Calculations on Ga<sub>3</sub>Ni<sub>2</sub> (P-3m1) with DFT (r2SCAN) yield a shear modulus of 77 GPa and a Young's modulus of 196 GPa.

Calculations on Ba8BiRh7F40 (P-1) with DFT (r2SCAN) yield a shear modulus of 25 GPa and a Young's modulus of 61 GPa.

With r2SCAN+rVV10, we obtain for Sc<sub>6</sub>O (P-31m) a shear modulus of 46 GPa and a Young's modulus of 114 GPa.

With r2SCAN+rVV10, we obtain for CuPdSr<sub>2</sub> (P6<sub>3</sub>/mmc) a shear modulus of 11 GPa and a Young's modulus of 29 GPa.

Calculations on Mg<sub>2</sub>CaAs<sub>2</sub> (P-3m1) with DFT (r2SCAN) yield a shear modulus of 41 GPa and a Young's modulus of 98 GPa.

With r2SCAN+rVV10, we obtain for GaCuBa<sub>2</sub> (R3m) a shear modulus of 5 GPa and a Young's modulus of 14 GPa.

With DFT (r2SCAN), we obtain for CaTiS<sub>3</sub>O<sub>12</sub> (R3c) a shear modulus of 25 GPa and a Young's modulus of 66 GPa.

With r2SCAN+rVV10, we obtain for BaSn<sub>2</sub>O<sub>4</sub>H<sub>2</sub> (P2<sub>1</sub>/m) a shear modulus of 13 GPa and a Young's modulus of 35 GPa.